Computed values

Within vdW-DF-cx, a sheet of CaI2 is found to have an electron affinity χ of 2.63 eV. Within DFT (PBEsol), a two-dimensional (2D) nanosheet of cadmium(II) iodide is found to have an electron affinity χ of 3.86 eV. A two-dimensional (2D) nanosheet of HfZrN2I2 was studied in PBE0@PBE (remark: doubtful), where its electron affinity χ equals 3.25 eV. A two-dimensional (2D) nanosheet of platinum(IV) sulfide was studied in DFT (PBEsol), where its electron affinity χ equals 4.60 eV. Within DFT (PBEsol), a two-dimensional (2D) nanosheet of ZrSSe (biaxial strain ε_∥ = +0.5%) (remark: doubtful) is found to have an electron affinity χ of 5.23 eV. A two-dimensional (2D) nanosheet of Ga2SeS was studied in PBEsol+D3(BJ) (remark: doubtful), where its electron affinity χ equals 4.16 eV. Within SCAN, a two-dimensional (2D) nanosheet of lead monoxide is found to have an electron affinity χ of 1.96 eV. A two-dimensional (2D) nanosheet of germanium monotelluride (biaxial strain ε_∥ = +2%) was studied in rSCAN, where its electron affinity χ equals 3.54 eV. Within HSE06+D4, a sheet of Bi2Te3 (+2.25% biaxial strain in its plane) is found to have an electron affinity χ of 4.73 eV. A two-dimensional (2D) nanosheet of boron arsenide was studied in HSE06 hybrid DFT, where its electron affinity χ equals 4.01 eV. A sheet of Sn2SSe was studied in SCAN, where its electron affinity χ equals 3.22 eV. A sheet of GeBi2Te4 was studied in r2SCAN meta-GGA (remark: doubtful), where its electron affinity χ equals 4.62 eV. Within DFT (PBE), a two-dimensional (2D) nanosheet of CAsH6F (remark: doubtful) is found to have an electron affinity χ of 2.46 eV. Within rSCAN, a two-dimensional (2D) nanosheet of AsP is found to have an electron affinity χ of 3.99 eV. Within PW91, a two-dimensional (2D) nanosheet of ScTeI (remark: doubtful) is found to have an electron affinity χ of 4.51 eV. Within HSEsol, a two-dimensional (2D) nanosheet of gallium(II) sulfide is found to have an electron affinity χ of 3.64 eV.